Simulation summary

* ordered Ta0.5Nb0.5Si2 [P2, no. 3], [001], [100] shear strain component = +3.38%: optB88-vdW electronic DOS in a window of about ±0.4 eV centered on the Fermi energy 0.298 states/eV per atom
* IrAgRuAl9 [P4mm, no. 99]: DFT (LDA) electronic DOS in a window of about ±0.4 eV centered on the Fermi energy 0.396 states/eV per atom
* ZrTiTa4Si12 [P2, no. 3]: RPBE electronic DOS in a window of about ±0.4 eV centered on the Fermi energy 0.259 states/eV per atom
* HfMoCN [Pm, no. 6], biaxial ε∥ = +1.5%, (001) plane: DFT (PBE) electronic DOS in a window of about ±0.4 eV centered on the Fermi energy 0.352 states/eV per atom